According to DFT-PBEsol, Ge1 O4 Zr1 in #65 (+3% uniaxial strain along [100], other dimensions held) has a mean distance to the nearest neighbour of 1.977 Å, a shortest distance from O to its first shell of neighbours of 1.957 Å and a longest distance from O to its first shell of neighbours of 2.120 Å.

According to DFT-PBE, a two-dimensional crystal of S8 Sn3 Zr1 has a mean distance to the nearest neighbour of 2.596 Å, a height between the outermost atoms of 2.963 Å, a lattice constant a of 7.405 Å and a mean distance from the Zr site to its 6 nearest neighbours of 2.599 Å.

At the DFT-PBEsol level, Nb1 O4 Sc1 in #115 (on the lattice of YNbO4) shows a mean distance to the nearest neighbour of 2.018 Å and a mean distance from the Sc site to its 4 nearest neighbours of 2.064 Å.

According to DFT-PBE, a two-dimensional crystal of S1 Se1 Zr1 (on the lattice of SnSeS) has a mean distance to the nearest neighbour of 2.623 Å, a height between the outermost atoms of 3.193 Å and a mean distance from the Zr site to its 6 nearest neighbours of 2.649 Å.

At the DFT-PBEsol level, Ag3 Zn1 in #221 (on the lattice of Hg3Zn) shows a mean distance to the nearest neighbour of 3.092 Å and a mean distance from the Ag site to its 12 nearest neighbours of 3.092 Å.

At the DFT-PBEsol level, TaVO5 in Pmn21 (on the lattice of TaNbO5) shows a mean distance to the nearest neighbour of 1.819 Å and a mean distance from the V site to its 6 nearest neighbours of 1.985 Å.

According to DFT-PBEsol, cubic WO₃ (+1.6% biaxial strain in the (111) plane, other dimensions held) has a mean distance to the nearest neighbour of 1.924 Å, a shortest distance from W to its first shell of neighbours of 1.924 Å and a longest distance from W to its first shell of neighbours of 1.924 Å.

According to DFT-PBE, O6 Pb1 Sr1 Zr2 in #25 (on the lattice of CaPbZr2O6) has a mean distance to the nearest neighbour of 2.138 Å and a mean distance from the Sr site to its 4 nearest neighbours of 2.657 Å.

At the DFT-r2SCAN level, a two-dimensional crystal of Bi4 Ge1 Se8 Sn1 (+1.2% biaxial strain in its plane) shows a mean distance to the nearest neighbour of 2.833 Å, a height between the outermost atoms of 10.77 Å, a shortest distance from Bi to its first shell of neighbours of 2.849 Å and a longest distance from Bi to its first shell of neighbours of 3.102 Å.

At the DFT-PBEsol level, H1 Na1 in #225 (-2.25% biaxial strain in the (001) plane, other dimensions held) shows a mean distance to the nearest neighbour of 2.343 Å, a shortest distance from Na to its first shell of neighbours of 2.343 Å and a longest distance from Na to its first shell of neighbours of 2.397 Å.

At the DFT-PBEsol level, a two-dimensional crystal of Ni1 S4 Ta2 shows a mean distance to the nearest neighbour of 2.411 Å, a height between the outermost atoms of 8.882 Å, a lattice constant a of 3.318 Å and a mean distance from the Ni site to its 6 nearest neighbours of 2.339 Å.

According to DFT-PBEsol, Bi1 O4 V1 in #125 (+2% biaxial strain in the (001) plane, other dimensions held) has a mean distance to the nearest neighbour of 1.861 Å, a shortest distance from O to its first shell of neighbours of 1.736 Å and a longest distance from O to its first shell of neighbours of 1.736 Å.

According to DFT-PBE, Ga2 In2 Sr1 in #44 (on the lattice of SrGa2Al2) has a mean distance to the nearest neighbour of 2.734 Å and a mean distance from the In site to its first shell of neighbours of 2.700 Å.

According to DFT-r2SCAN, O2 Ti1 in #12 (on the lattice of ZrO2) has a mean distance to the nearest neighbour of 1.835 Å and a mean distance from the Ti site to its 6 nearest neighbours of 2.142 Å.

At the DFT-PBE level, Ge2HfZrO6 in P4/mmm (on the lattice of Ge2HfTiO6) shows a mean distance to the nearest neighbour of 2.157 Å and a mean distance from the Zr site to its 6 nearest neighbours of 2.003 Å.

At the DFT-r2SCAN level, Ni1 Pt2 Rh1 in #156 (on the lattice of CoPt2Ni) shows a mean distance to the nearest neighbour of 2.554 Å and a mean distance from the Rh site to its 12 nearest neighbours of 2.646 Å.

According to DFT-PBEsol, Si2 Ti1 in #139 (on the lattice of TiAl2) has a mean distance to the nearest neighbour of 2.743 Å and a mean distance from the Si site to its 12 nearest neighbours of 2.843 Å.

At the DFT-PBEsol level, Al6 Ir5 Rh1 in #123 (on the lattice of RhCo5Al6) shows a mean distance to the nearest neighbour of 2.463 Å and a mean distance from the Ir site to its 8 nearest neighbours of 2.474 Å.

At the DFT-PBEsol level, Ni3 Ti1 in #221 (on the lattice of TiPt3) shows a mean distance to the nearest neighbour of 2.756 Å and a mean distance from the Ni site to its 12 nearest neighbours of 2.756 Å.

At the PBE+D3(BJ) level, Te2 Zr1 in #164 (on the lattice of PtTe2) shows a mean distance to the nearest neighbour of 2.772 Å and a mean distance from the Zr site to its 6 nearest neighbours of 2.772 Å.

According to DFT (LDA), Cd2 Se1 Te4 Zn3 in #44 (on the lattice of Hg2Zn3SeTe4) has a mean distance to the nearest neighbour of 2.619 Å and a mean distance from the Cd site to its 4 nearest neighbours of 2.728 Å.

At the DFT-PBE level, Ta2NbCo9 in P-3m1 (+2% biaxial strain in the (10-10) plane, other dimensions held) shows a mean distance to the nearest neighbour of 2.581 Å, a shortest distance from Ta to its first shell of neighbours of 2.581 Å and a longest distance from Ta to its first shell of neighbours of 2.619 Å.

According to DFT-PBE, a two-dimensional crystal of S1 Se5 W3 has a mean distance to the nearest neighbour of 2.490 Å, a height between the outermost atoms of 3.409 Å, a lattice constant a of 5.706 Å and a mean distance from the W site to its 6 nearest neighbours of 2.526 Å.

According to DFT-PBEsol, Nb3 S8 V3 in #6 (+2.4% biaxial strain in the (100) plane, other dimensions held) has a mean distance to the nearest neighbour of 2.391 Å, a shortest distance from S to its first shell of neighbours of 2.342 Å and a longest distance from S to its first shell of neighbours of 2.703 Å.